First-principles data

r²SCAN+rVV10 run on U3CeTl4S12 (#229) finished: energy above the ground-state hull = 106 meV atom⁻¹, cohesive energy of the solid = 4.62 eV per atom, density ρ = 6.15 g/cc, formation energy with SOC = -1.168 eV per atom
r²SCAN+rVV10 run on C4H8Br2CdO4Pb2 (#2) finished: band-gap shift per unit pressure = -50.0 meV/GPa, computed dE_g/d ln V = 0.89 eV, computed volume deformation potential of the minimum direct band gap = 0.64 eV, bulk modulus (K) = 17.9 GPa
r²SCAN+rVV10 run on Cs2HgAlBr5 (I4mm) finished: energy spacing of the two uppermost valence bands = 0.21 eV
r²SCAN run on ordered SrPt2In0.5Al1.5 (#115) finished: width of the hyperbolic region = 0.00 eV, avg. Im ε_inter for λ from 800 to 2500 nm = 40
HSE run on SnCaSr (#216) finished: computed band gap = 1.04 eV
r²SCAN+rVV10 run on VBSe3 (#148) finished: V 3d orbital occupancy per atom = 3.7, mean energy of the filled vanadium 3d states measured from the Fermi level = -1.71 eV, B 2p orbital occupancy per atom = 2.4, Se 4p orbital occupancy per atom = 4.3, mean energy of the filled selenium 4p states measured from the Fermi level = -2.75 eV
r²SCAN run on Al2CuMn (#123) finished: minimum Cu–Al interatomic distance = 2.57 angstrom, minimum Mn–Al interatomic distance = 2.64 angstrom
r²SCAN run on In3Hf5B (#193) finished: Hf 5d PDOS at EF (states/eV/Hf atom) = 0.67, In 5s PDOS at EF (states/eV/In atom) = 0.019, In 5p PDOS at EF (states/eV/In atom) = 0.21, B 2p PDOS at EF (states/eV/B atom) = 0.12
r²SCAN run on In2BP3O12 (#176) finished: bulk/shear modulus ratio = 1.75, vl = 5.54 km s⁻¹, speed of sound (transverse waves) = 3.15 km s⁻¹, vm = 3.51 km s⁻¹, Debye temperature (ΘD) = 448 K, minimum lattice thermal conductivity κ_min = 1.2 W m⁻¹ K⁻¹
r²SCAN+rVV10 run on Ba2MgHfSe5 (Cmc21) finished: Ba 5p orbital occupancy per atom = 6.0, band center ε_5p − E_VBM of occupied Ba states = -12.24 eV, Hf 5d orbital occupancy per atom = 2.6, Se 4p orbital occupancy per atom = 5.1, band center ε_4p − E_VBM of occupied Se states = -1.79 eV
r²SCAN run on AlY (#63) finished: ρ × λ (worst axis) = 28.2 ×10⁻¹⁶ Ω m², current spin polarisation P = 36 %
r²SCAN run on ordered Hf0.5Ti2.5Mn2 (#123) finished: minimum Ti–Mn interatomic distance = 2.57 angstrom, minimum Hf–Ti interatomic distance = 3.02 angstrom
r²SCAN+U shifted to the HSE06 gap run on Li2MnF6 (P-3m1) finished: refractive index perpendicular to the c axis at 589 nm = 1.64, c-axis refractive index at 589 nm = 1.62
r²SCAN run on In3Ir2Sc3 (#189) finished: reflectance (λ = 450 nm) = 48 %, reflectance (λ = 550 nm) = 57 %, reflectance (λ = 633 nm) = 57 %, reflectance (λ = 650 nm) = 56 %
r²SCAN run on PbCd2F6 (C2/m) finished: electron effective mass at 4° from the a axis = 0.68 m0, electron effective mass along b = 0.81 m0, electron effective mass at 4° from c* = 0.85 m0
r²SCAN+U run on V4O5F7 (#4) finished: V/N = 12.3 A^3/atom